{"formula": "low-density amorphous SiO2", "case": "reaction Si-O + NH3 → Si-NH2 + H-O of one molecule with one Si-O bond, one site chosen for a low-lying TS, d(Si–O) = 1.63 Å, ∠Si–O–Si = 125°, 4 O on the attacked Si, 2 Si on the leaving O", "xc": "rev-vdW-DF2 on r2SCAN+rVV10 geometries", "remark": "not checked against measurements; the glass is a bond-switching model", "energy of the unreacted molecule adjacent to the bond vs. the isolated molecule and guest-free glass [eV]": -0.82}
{"formula": "borosilicate glass with four B to 15 Si (modelled as Si30B8O72)", "case": "reaction B-O + HCl → B-Cl + H-O of one molecule with one B-O bond, at one 1.37 Å bond picked as typical, with the attacked B bonded to 3 O, and the leaving O to 1 B and 1 Si at an angle of 131° to the bond", "xc": "r2SCAN+rVV10", "remark": "not checked against measurements; the glass is a bond-switching model", "energy of the unreacted molecule adjacent to the bond vs. the isolated molecule and guest-free glass [eV]": -0.21}
{"formula": "GeO2 (amorphous)", "case": "reaction Ge-O + HBr → Ge-Br + H-O of one molecule with one Ge-O bond, one site chosen for a low-lying TS, d(Ge–O) = 1.74 Å, ∠Ge–O–Ge = 131°, 4 O on the attacked Ge, 2 Ge on the leaving O", "xc": "r2SCAN on r2SCAN+rVV10 geometries", "remark": "not checked against measurements; a learned potential made the glass", "energy of the unreacted molecule adjacent to the bond vs. the isolated molecule and guest-free glass [eV]": 0.10}
{"formula": "amorphous silicon oxycarbide with 9% C and no H (modelled as Si42C10O64)", "case": "reaction Si-C + HCl → Si-Cl + H-C of one molecule with one Si-C bond, at one 1.89 Å bond picked as typical, with the attacked Si bonded to 2 O and 2 C, and the leaving C to 4 Si at angles of 84°, 103° and 112° to the bond", "xc": "r2SCAN+rVV10", "remark": "not checked against measurements; the glass is a bond-switching model", "energy of the unreacted molecule adjacent to the bond vs. the isolated molecule and guest-free glass [eV]": 1.50}